When tricarbonyl(cycloheptatriene)molybdenum adsorbed on a full inhibitor layer of bis(dimethylamino)dimethylsilane (bound by SiMe2(NMe2)2 + H* → SiC4H12N* + C2H7N; 2.1 per nm²), less one molecule per cell, on amorphous SiO2 film surface with an areal OH density of 4.1/nm² (1.45 nm² surface unit cell) is calculated with HSE06-D3(BJ)//r²SCAN+rVV10 (remark: not checked against measurements; one patch of a glass that a learned potential made; the reference layer relaxed to a lower form; the slab has a lower form), the ΔE_ads for the molecularly adsorbed state (negative = stable) is -0.86 eV.